We ran GGA-PBEsol on Sc2Cu2Bi [P4/mbm, No. 127] and found that its formation energy is -0.38 eV per atom.
We ran AM05 on Au at the Ni position (site 2 of 3) in Ni5Al [Cmmm, No. 65] (sublattice concentration 1/30) and found that its density of states within about 0.4 eV of the Fermi level is 1.280 states/eV per atom, its spin polarisation near the Fermi level is -21.67 %, its net spin moment of the cell is 6.182 μB and its largest spin moment on one atom is 0.252 μB.
We ran HSE12s on the (110) surface of Rb2AgRhCl6 [Fm-3m, No. 225] (10.5-Å-thick slab) and found that its ionization potential is 7.42 eV.
We ran GGA-PBEsol on the (11-20) surface of Ti4SiC2Sb [P-6m2, No. 187] (6.2-Å-thick slab) and found that its work function is 3.58 eV.
When SrPd5Bi2 [Immm, No. 71] is calculated with r²SCAN, the formation energy is -0.40 eV per atom.
When Hf3Au2Al [Fd-3m] is calculated with GGA-PBEsol, the formation energy is -0.46 eV per atom.
We ran HISS on the (110) surface of Ca2Zn3Ge [Pmc21, No. 26] (7.6-Å-thick slab) and found that its calculated band gap is 0.00 eV.
When Ti2TaNbC2 [P3m1, No. 156] is calculated with MS-B86bl (remark: doubtful: it includes the strain energy of another functional's geometry), the formation energy is -0.60 eV per atom.
When substitutional Pb in hcp Mg (sublattice concentration 1/36) is calculated with r²SCAN (remark: doubtful), the substitution energy is -0.30 eV.
When Ca2MgTeS2 [Immm, No. 71] is calculated with HSE, the formation energy is -1.78 eV per atom.
We ran PET-MAD-S 1.6 (machine-learned potential) on Ta3W2Mo2 [Fmmm, No. 69] and found that its volume is 16.7 Å³ per atom.
We ran SevenNet-0+D3(BJ) (machine-learned potential) on ordered HgSe0.2Te0.8 [Cm, No. 8] and found that its volume is 34.1 Å³ per atom.
When the (11-20) surface of PbGeTeO6 [P312] (5.1 Å film) is calculated with HISS+SOC, the electron affinity is 3.09 eV.
We ran HISS on the (100) surface of Ba2CuGe2O7 [P-421m] (4.2 Å film) and found that its ionization potential is 6.65 eV.
We ran HSE on Ba2MgO3 [C2/c] and found that its formation energy is -2.61 eV per atom.
When Ta at the Ti position in anti-rutile Ti2N (sublattice concentration 1/16) is calculated with HSE, the substitution energy is 0.64 eV.